First-principles data

HSE06 predicts that monoclinic GeBiSbTe4 [P21/m] has a computed E_g (direct) of 0.862 eV. As measured, GeBiSbTe4 (trigonal, R-3m) has a band gap of 0.2 eV.